When the F-N pair (F_{O}–N_{i}) in monoclinic HfO2 (#14) is calculated with PBE0 (remark: F_O–N_i can rearrange into a lower defect; N_i can rearrange into a lower defect), the Eb (positive means attraction) for F_{O} (q = +1) + N_{i} (q = +3) -> (F_{O}–N_{i}) (q = +4) is -0.37 eV, the Eb (positive means attraction) for F_{O} (q = +1) + N_{i} (q = +2) -> (F_{O}–N_{i}) (q = +3) is -0.20 eV, the Eb (positive means attraction) for F_{O} (q = +1) + N_{i} (q = +1) -> (F_{O}–N_{i}) (q = +2) is -0.07 eV and the Eb (positive means attraction) for F_{O} (q = +1) + N_{i} (q = -1) -> (F_{O}–N_{i}) (q = 0) is 0.58 eV.